Relaxed structures from a DFT study of these cases:
- bulk polar (Pca21) Hf0.5Zr0.5O2; ordered alloy, stress-free
- bulk CsCl-type RuAl; stress-free
- a shorted capacitor of polar (Pca21) Hf0.5Zr0.5O2 (001) between RuAl(110) electrodes; 10 cation planes thick, ordered alloy, CsCl-type RuAl strained to fit the film, abrupt single-domain model

They can include metastable forms, forms that only their symmetry keeps from distorting, and reference structures, such as a clean host or a free molecule. Many lattices were held, and may come from another functional. Learned potentials proposed many of the starting structures, and made any amorphous part.

A periodic stack of film and electrode (30 Al, 30 Hf, 120 O, 30 Ru and 30 Zr atoms), relaxed in r2SCAN+rVV10 with its third lattice vector free:
240
Lattice="5.2453 0 0 0.0046 15.1053 0 -2.168 1.684 35.9995" pbc="T T T"
Zr 2.515 7.71 0
Zr 2.472 12.644 -0.001
Hf 5.019 15.046 0.11
O 0.777 1.62 0.702
O 3.518 6.06 0.692
O 0.828 6.673 0.671
O 3.411 11.009 0.652
O 0.758 11.668 0.719
O 3.377 0.985 0.758
O 1.448 4.057 1.144
O 4.087 3.585 1.168
O 4.069 8.673 1.219
O 1.383 14.071 1.157
O 1.41 9.047 1.27
O 4.024 13.62 1.275
Zr 2.859 5.008 2.448
Hf 0.207 2.635 2.461
Hf 0.215 7.665 2.489
Zr 2.827 10.017 2.52
Hf 0.196 12.688 2.518
Zr 2.795 15.057 2.521
O 4.583 0.942 3.201
O 1.942 1.651 3.21
O 4.604 5.984 3.221
O 1.971 6.694 3.183
O 4.592 11.01 3.228
O 1.972 11.734 3.187
O 3.892 3.618 3.722
O 1.254 4.011 3.717
O 1.239 14.072 3.741
O 3.899 8.641 3.754
O 1.252 9.034 3.773
O 3.886 13.69 3.774
Zr 2.492 2.642 5.015
Hf -0.124 4.964 5.009
Zr 2.495 7.654 5.037
Hf -0.129 9.993 5.041
Zr 2.498 12.695 5.044
Hf -0.135 15.051 5.026
O 3.351 0.919 5.703
O 0.727 1.638 5.738
O 3.363 5.943 5.711
O 0.73 6.662 5.738
O 3.35 10.974 5.71
O 0.72 11.705 5.728
O 4.07 3.6 6.277
O 1.425 4.005 6.276
O 4.065 8.629 6.293
O 1.422 9.032 6.295
O 4.068 13.676 6.292
O 1.423 14.075 6.277
Hf 0.207 2.643 7.55
Zr 2.83 4.982 7.556
Hf 0.208 7.669 7.559
Zr 2.826 10.014 7.567
Hf 0.206 12.711 7.553
Zr 2.826 15.058 7.556
O 1.964 1.669 8.241
O 1.97 6.698 8.238
O 1.974 11.742 8.22
O 4.593 0.946 8.257
O 4.595 5.974 8.269
O 4.601 11.005 8.253
O 3.899 3.61 8.818
O 1.254 4.014 8.821
O 3.901 8.64 8.821
O 1.256 9.042 8.822
O 3.9 13.684 8.812
O 1.255 14.084 8.807
Zr 2.49 2.636 10.092
Hf -0.135 4.97 10.089
Zr 2.492 7.662 10.094
Hf -0.135 10.002 10.084
Zr 2.496 12.7 10.082
Hf -0.128 15.046 10.078
O 3.343 10.971 10.745
O 3.351 0.919 10.759
O 0.726 1.639 10.802
O 3.35 5.943 10.774
O 0.721 6.669 10.792
O 0.715 11.714 10.762
O 1.414 9.035 11.348
O 4.065 13.678 11.336
O 1.423 14.077 11.327
O 4.061 3.603 11.361
O 1.418 4.007 11.363
O 4.06 8.631 11.351
Hf 0.209 2.652 12.623
Zr 2.828 4.986 12.633
Hf 0.203 7.673 12.618
Zr 2.825 10.011 12.616
Hf 0.203 12.707 12.593
Zr 2.82 15.062 12.607
O 1.98 11.75 13.242
O -0.653 0.952 13.306
O 1.958 1.671 13.327
O -0.649 5.968 13.329
O 1.968 6.704 13.293
O -0.643 10.994 13.283
O 1.252 14.086 13.836
O 3.898 3.61 13.906
O 1.252 4.017 13.914
O 3.897 8.633 13.88
O 1.253 9.046 13.879
O 3.898 13.689 13.854
Hf -0.152 9.996 15.134
Zr 2.496 12.688 15.111
Hf -0.116 15.051 15.109
Zr 2.482 2.66 15.178
Hf -0.148 4.977 15.171
Zr 2.476 7.669 15.159
O 0.68 11.741 15.739
O 3.367 0.938 15.801
O 3.326 5.931 15.831
O 0.696 6.693 15.827
O 3.317 10.949 15.758
O 0.735 1.628 15.916
O 1.428 14.08 16.329
O 4.031 8.622 16.414
O 1.39 9.053 16.411
O 4.069 13.701 16.37
O 4.057 3.602 16.464
O 1.406 4.025 16.467
Hf 0.196 12.677 17.588
Zr 2.796 15.088 17.599
Hf 0.232 2.664 17.721
Zr 2.84 5.01 17.721
Hf 0.195 7.691 17.673
Zr 2.831 10.007 17.681
O 2.01 11.801 18.142
O -0.621 10.948 18.232
O 1.981 6.748 18.292
O -0.696 0.993 18.448
O 2.005 1.709 18.383
O -0.613 5.94 18.357
O 1.239 14.111 18.805
O 3.872 13.703 18.878
O 3.946 3.598 19.029
O 3.923 8.606 18.959
O 1.241 9.071 18.955
O 1.293 4.038 19.055
Zr 2.45 12.662 20.071
Hf -0.156 14.948 20.111
Zr 2.438 7.708 20.203
Hf -0.194 10.002 20.222
Zr 2.503 2.725 20.273
Hf -0.209 5.013 20.272
O 3.17 10.843 20.528
O 0.564 11.832 20.513
O 1.015 1.423 20.829
O 3.267 5.949 20.768
O 0.692 6.693 20.856
O 1.353 14.019 21.249
O 3.773 1.17 21.317
O 3.951 13.704 21.426
O 3.887 8.58 21.525
O 1.304 9.079 21.507
O 3.918 3.704 21.642
O 1.239 3.925 21.616
Hf 0.028 2.352 22.411
Hf 0.195 12.666 22.514
Zr 2.792 10.175 22.6
Zr 2.592 15.014 22.626
Hf 0.109 7.717 22.656
O -0.463 10.718 22.697
Zr 2.643 5.078 22.848
O 2.131 12.076 22.77
O 1.882 1.783 23.328
O -0.612 5.819 23.304
O 1.923 6.982 23.344
O 0.619 14.509 23.517
Ru 0.337 9.612 24.782
Ru -1.279 14.61 24.819
Al 2.983 1.918 24.876
Al -0.347 4.619 24.897
Ru 2.147 11.944 24.929
Ru 0.299 2.195 24.977
Ru -1.401 7.03 24.951
Al 1.296 7.163 25.145
Ru 2.257 4.457 25.219
Al 1.373 14.392 25.177
Al 2.993 9.548 25.311
Al -0.517 12.064 25.295
Ru -1.38 3.287 26.969
Ru 0.393 5.806 27.007
Ru 2.148 15.845 26.993
Al -0.484 15.863 27.03
Al -0.499 8.309 27.051
Al 1.205 10.777 27.077
Al 3.05 13.359 27.057
Al 1.194 3.229 27.172
Al 3.039 5.885 27.168
Ru 2.111 8.311 27.151
Ru -1.406 10.84 27.233
Ru 0.428 13.315 27.184
Ru 0.384 1.973 29.138
Al 3.012 2.02 29.07
Al -0.5 4.534 29.096
Ru 2.119 4.529 29.13
Ru -1.321 14.612 29.137
Al 1.252 7.045 29.173
Ru -1.345 7.055 29.189
Ru 0.339 9.558 29.163
Ru 2.145 12.061 29.16
Al 1.312 14.601 29.168
Al 2.962 9.513 29.261
Al -0.482 12.09 29.268
Ru -1.35 3.26 31.143
Al 1.265 3.265 31.204
Al 2.997 5.745 31.183
Ru 0.397 5.78 31.228
Al 1.242 10.801 31.168
Al 3.053 13.343 31.22
Al -0.429 15.86 31.204
Ru 2.192 15.865 31.196
Al -0.518 8.312 31.26
Ru 2.073 8.268 31.312
Ru -1.412 10.797 31.312
Ru 0.435 13.349 31.273
Al 2.936 2.164 33.076
Al -0.43 4.399 33.086
Ru 0.392 1.944 33.328
Ru 2.16 4.603 33.338
Ru -1.503 6.978 33.275
Al 3.053 9.387 33.314
Ru 0.361 9.663 33.296
Al -0.666 12.114 33.328
Ru 1.981 12.119 33.27
Ru -1.111 14.559 33.295
Al 1.524 14.634 33.269
Al 1.084 7.092 33.357
O -1.351 16.478 34.418
O -1.249 5.157 34.587
O 2.044 10.256 34.594
O 1.272 5.902 34.793
O -0.602 10.968 34.799
O 1.397 15.733 34.813
Zr 0.358 4.337 35.939
Hf 2.999 6.669 35.909
Hf 2.981 11.673 35.978
